PET-MAD-S 1.6 (machine-learned potential) predicts that tausonite (strontium titanium oxide) (P = 12 GPa) has a lowest optical phonon at the zone centre (negative if imaginary) of 139.5 cm⁻¹.
MACE-MPA-0 (machine-learned potential) predicts that TiMo (space group Cmmm) (+3% uniaxial strain along [001], other dimensions held) has a lowest optical phonon at the zone centre (negative if imaginary) of 158.8 cm⁻¹.
PBE predicts that BaCaTi2O6 (space group Pmm2, no. 25) has a lowest optical phonon at the zone centre (negative if imaginary) of 113.5 cm⁻¹, a mean electronic relative permittivity of 5.258 and a long-wavelength refractive index (mean over directions) of 2.293.
PET-OMAD-S (machine-learned potential) predicts that Ba2SbI (space group P4/mmm, no. 123) (+1.6% biaxial strain parallel to (001)) has a lowest optical phonon at the zone centre (negative if imaginary) of 31.39 cm⁻¹.
PBEsol gives a two-dimensional (2D) nanosheet of Bi2Te2Se a lowest optical phonon at the zone centre (negative if imaginary) of 38.10 cm⁻¹.
RPBE gives MgPbSe2 (space group R3m, no. 160) a lowest optical phonon at the zone centre (negative if imaginary) of 30.75 cm⁻¹.
PBEsol predicts that Y3ScIn4Ga4N12 (space group P3m1) (on the lattice of Y3ScIn4Al4N12) has a lowest optical phonon at the zone centre (negative if imaginary) of 101.1 cm⁻¹.
PBE predicts that BeSc2P2S (space group P-6m2, no. 187) has a lowest optical phonon at the zone centre (negative if imaginary) of 37.62 cm⁻¹.